Simulation summary

Q: What does PBEsol ΔSCF on HSE06 geometries give for a Si atom (bonded to 4 O at 1.59 to 1.67 Å; 2.2 Å from the defect's centre; 1.0 Å into the amorphous SiO2 from the interface) at interstitial H (charge +1; 0.1 Å into the amorphous SiO2 from the interface) in a stack of amorphous HfO2 on an amorphous SiO2 substrate (remark: atoms' shifts narrowly missed their lab check; one small model of the interface; the frozen core made Si's shifts 12% too large in test molecules)?
A: The ΔEB(Si 2p) referenced to the average line position inside the a-SiO2 layer without the defect is 0.54 eV, the initial-state (IS) core-level shift ΔEIS of Si 2p, with the mean binding energy inside the defect-free amorphous SiO2 taken as zero is 0.89 eV and the final-state relaxation component of the silicon 2p photoemission shift from the average line inside the amorphous SiO2 before the defect is introduced is -0.35 eV.